Simulation summary

Formula, Space group, System, Theory, Remark, Result
Hf4CuZn, P4/mmm, "(110) surface, 4.5 Å film", DFT-r2SCAN, -, theoretical VBM–CBM gap 0.00 eV
(100)-oriented CaCo2Si2 surface, I4/mmm, 9.6-Å-thick slab, PET-OMat-S (machine-learned potential), -, surface energy σ 1.72 J m-2
La2Ag2SiSn, P3m1, "neutral nitrogen in an interstitial position (N_i), supercell size: 24 atoms, reference: pure elements", PET-OMat-S (machine-learned potential), -, formation enthalpy -1.19 eV
L12 NbRh3, -, -, PBEsol+DMFT, -, theoretical VBM–CBM gap 0.00 eV
PbCO3, R32, -, DFT-PBEsol, doubtful, average electron effective mass 0.90 m₀
MgSiPAs, Cc, "(010) surface, 12.4 Å film", SCAN, -, valence band maximum below the vacuum level 5.50 eV
Cu4Al4TeSe3S4, P1, -, DFT-r2SCAN, -, average electron effective mass 0.23 m₀
Zr3Ti3Au2, Pmm2, -, DFT (LDA), -, electronic density of states near the Fermi level (within about 0.4 eV) 1.133 states/eV per atom